Calculated properties

TASK on r²SCAN+rVV10 geometries predicts that a short-circuited metal-insulator-metal stack (metal: Al(111), insulator: wurtzite Al0.67Sc0.33N(0001)) (8 cation planes thick, ordered alloy with zigzag chains of the rarer cation, fcc Al strained to fit the film, abrupt single-domain model, with 1/3 N removed for each outermost cation at its top interface, polarized toward the top interface) (remark: not checked against measurements; an electrode reconstructed; an electrode reconstructed in the reference capacitor) has a ΔΦBn (top interface, vs. stoichiometric interface) of -0.66 eV. PBEsol on r²SCAN+rVV10 geometries gives a shorted capacitor of polar (Pca21) Hf0.5Zr0.5O2 (111) between Ru(0001) electrodes (6 cation planes thick, ordered alloy, hcp Ru strained to fit the film, abrupt single-domain model, polarization counted from cubic fluorite, with Nb in place of all the outermost cations and 1/2 O added for each outermost cation at its top interface, polarized away from the top interface) (remark: not checked against measurements) a ΔΦBn (top interface, vs. stoichiometric interface) of -0.33 eV. PBEsol on r²SCAN+rVV10 geometries gives a shorted capacitor of polar (Pca21) Hf0.5Zr0.5O2 (001) between Mo(110) electrodes (8 cation planes thick, ordered alloy, bcc Mo strained to fit the film, single domain, polarization counted from cubic fluorite, with Si in place of all the outermost cations at its top interface, polarized away from the top interface) (remark: not checked against measurements) a ΔΦBn (top interface, vs. stoichiometric interface) of -0.11 eV. TASK on r²SCAN+rVV10 geometries predicts that a shorted capacitor of polar (Pca21) Hf0.5Zr0.5O2 (001) between Ti-ended TiN(111) electrodes (8 cation planes thick, ordered alloy, rock-salt TiN strained to fit the film, abrupt single-domain model, polarization counted from cubic fluorite, with 1/2 O added for each outermost cation at its top interface, polarized away from the top interface) (remark: not checked against measurements; the film became distorted at an interface; the reference film became distorted at an interface) has a ΔΦBn (top interface, vs. stoichiometric interface) of -0.26 eV. TASK on r²SCAN+rVV10 geometries predicts that a short-circuited metal-insulator-metal stack (metal: Pt(111), insulator: wurtzite Al0.67Sc0.33N(0001)) (8 cation planes thick, ordered alloy with zigzag chains of the rarer cation, fcc Pt strained to fit the film, single domain, with 1 N added for each outermost cation at its top interface, polarized away from the top interface) (remark: not checked against measurements; an interface reacted) has a ΔΦBn (top interface, vs. stoichiometric interface) of 0.43 eV. LDA on r²SCAN+rVV10 geometries predicts that a short-circuited metal-insulator-metal stack (metal: Mo(110), insulator: wurtzite Al0.67Sc0.33N(0001)) (8 cation planes thick, ordered alloy with zigzag chains of the rarer cation, bcc Mo strained to fit the film, abrupt single-domain model, with 1 N added for each outermost cation at its top interface, polarized toward the top interface) (remark: not checked against measurements) has a ΔΦBn (top interface, vs. stoichiometric interface) of 0.60 eV. LDA on r²SCAN+rVV10 geometries predicts that a shorted capacitor of polar (Pca21) Hf0.5Zr0.5O2 (001) between W(110) electrodes (8 cation planes thick, ordered alloy, bcc W strained to fit the film, abrupt single-domain model, polarization counted from cubic fluorite, with 1/2 H added for each outermost cation at its top interface, polarized away from the top interface) (remark: not checked against measurements) has a ΔΦBn (top interface, vs. stoichiometric interface) of 0.19 eV. RPBE on r²SCAN+rVV10 geometries gives a tetragonal BaTiO3(001) film (space group P4mm) between two short-circuited SrO-terminated SrRuO3(001) electrodes (17 cation planes thick, ending in TiO2, cubic perovskite SrRuO3 strained to fit the film, abrupt single-domain model, with Hf in place of all the outermost cations at its top interface, polarized toward the top interface) (remark: not checked against measurements; a band edge may be pinned at the Fermi level) a ΔΦBn (top interface, vs. stoichiometric interface) of -0.03 eV.